Formula; System; Theory; Remark; Gibbs energy of the second transition state relative to the separated reactants (H transfer, 25 °C) [kJ/mol]
aqueous cleavage of the Si-Si bond of SiH(OSiH3)(SiH3)-SiH3 (a cluster model of silicon's native oxide) by water; 3 additional explicit water molecules, pure water, associative mechanism; ωB97M-V/SMD//B3LYP-D4; "this method missed its lab check; in ωB97M-V/SMD it lies below a neighboring minimum, so is no barrier from that side"; 85.6